| crystal | symmetry | case | method | remark | result | measured |
|---|---|---|---|---|---|---|
| MgIn5O8 | F-43m | - | LAK | - | electronic density of states near the Fermi level (within about 0.4 eV) 0.078 states/eV per atom | - |
| AgAl2InTe4 | I-4 | - | DFT (PBEsol) | - | electronic density of states near the Fermi level (within about 0.2 eV) 0.088 states/eV per atom | - |
| FeIn2SnO6 | R3 | - | r2SCAN meta-GGA | - | average volume per atom 12 A^3/atom | - |
| CdO | Fm-3m | - | HSE03 | - | calculated minimum direct band gap 1.942 eV | smallest direct gap 2.28 eV |
| C4H12Cl2PtS2 | P2_1/c | at 0.5 GPa | rVV10 | - | average volume per atom 11 A^3/atom | - |
| La2Ni3Sb4Zn | P-4m2 | - | WC | doubtful: it includes the strain energy of another functional's geometry | ΔEf -0.6 eV atom⁻¹ | - |
| Ag3NpO4 | Fmmm | - | DFT (PBEsol) | - | net magnetic moment μ 0.2 μB per atom | - |
| GaN3Sc2 | Cmcm | Cmcm ordered phase, 44% dissimilar pairs | HSE06 hybrid DFT | doubtful: it includes the strain energy of another functional's geometry | ΔE relative to the Amm2 configuration -26.77 meV atom⁻¹ | - |
| AsGa4NP2 | P3m1 | - | DFT-LDA | doubtful: it includes the strain energy of another functional's geometry | ΔEf -0.3 eV atom⁻¹ | - |
| SrTiB4 | P6/mmm | - | PBEsol+DMFT | - | largest lasting magnetic moment of any d shell in the paramagnetic regime 0.031 μ_B; largest equal-time local magnetic moment of any d shell 1.515 μ_B; mass enhancement m*/m 1.037 | - |
| Al2Ga2Yb | I4/mmm | - | SevenNet-l3i5 (machine-learned potential) | - | bulk modulus B 55 GPa | - |
| CoCuIn2Ni2 | P3m1 | +1.5% (0001) biaxial strain | DFT (PBEsol) | - | calculated band gap Eg 0.0 eV | - |
| AlCa5Pb4 | P4/mmm | - | PET-OMAD-S (machine-learned potential) | - | average volume per atom 28 A^3/atom | - |
| α-Cl6W | - | [1-100], [11-20] shear strain component = +4.5% | rev-vdW-DF2 | doubtful | mh* (harmonic average over directions) 3.019 m_e | - |
| Pt2S10Ti2V | P-3m1 | - | PBEsol+SOC | - | net magnetic moment μ 0.1 μB per atom | - |
| Al2As3In | Imm2 | - | DFT-LDA | - | bulk modulus B 69 GPa | - |
| C14H8CuN6O2 | P-1 | at 3 GPa | rVV10 | - | net magnetic moment μ 0.0 μB per atom | - |
| Al4CrFe5 | P4/mmm | +0.75% strain applied along the [001] axis | MACE-MPA-0 (machine-learned potential) | - | average volume per atom 12 A^3/atom | - |
| AuInSr2 | Amm2 | - | HSE06 hybrid DFT | - | bulk modulus B 30 GPa | - |
| AlCu6Ge | P4/mmm | - | PET-OMat-S (machine-learned potential) | - | average volume per atom 13 A^3/atom | - |
| MoO8WZr | Cm | -1.5% strain applied along the [010] axis | HSE06 hybrid DFT | - | calculated minimum direct band gap 4.207 eV; mh* (harmonic average over directions) 1.907 m_e | - |
| CCaRu | P4/nmm | at 6 GPa | HSE06 hybrid DFT | - | average volume per atom 17 A^3/atom | - |
| BaF6Sn | Fm-3m | -0.8% (111) biaxial strain | B3LYP | - | calculated minimum direct band gap 8.291 eV | - |
| BaK2MnO8V2 | P-3m1 | (11-20) plane strained biaxially by +2%, remaining dimensions unchanged | mBJ | - | highest spin moment of any atom 4.487 μ_B | - |
| C10H10Fe | P21/c | at 4 GPa | HSEsol | - | calculated minimum direct band gap 4.921 eV | - |
| LiPbRhTi | F-43m | - | rVV10 | - | G_VRH 37.29 GPa; polycrystalline Young's modulus (Hill) 100.6 GPa; elastic stiffness constant C11 141.2 GPa; elastic stiffness constant C12 95.51 GPa; elastic stiffness constant C44 51.79 GPa | - |
| C4H12Br4CuN2 | C2/c | at 9 GPa | r²SCAN+D3(BJ) | - | net magnetic moment μ 0.0 μB per atom | - |
| Ga4PtRu3 | R-3m | - | rMS-RPBEl | - | calculated band gap Eg 0.0 eV | - |
| Hf2SnS4Se2 | P3m1 | -0.75% biaxial strain in the (0001) plane | HSE06+D3(BJ) | - | calculated minimum direct band gap 2.047 eV; median optical transition energy 5.691 eV | - |
| K2O4PTl | Imm2 | -1.5% (001) biaxial strain | HLE17 | doubtful | mh* (harmonic average over directions) 1.582 m_e | - |
| Ir3Se2Te4 | C2/m | - | PET-OMat-S (machine-learned potential) | - | bulk modulus B 89 GPa | - |
| CrK2Se2 | Ibam | - | HSE06 hybrid DFT | not the ground state; doubtful: it relaxed to a cell whose proportions differ from the given one's by over 8% | ΔEf -1.1 eV atom⁻¹ | - |